Task: estimate the r2SCAN on HSE06 geometries result for Mg on B's site next to O on N's site in h-BN in P63/mmc (at the measured lattice, charge +1, spin 1/2, about Cs symmetry, nucleus: B with 3 N at 1.44 to 1.45 Å, 3.76 Å from the atom with the most spin, mean of 2 alike) (remark: in a test radical the isotropic part was over 25% off the all-electron value).
Answer: ¹¹B Fermi contact term A_iso 3.76 MHz and ¹¹B anisotropic hyperfine constant b (A∥ = a + 2b) 0.90 MHz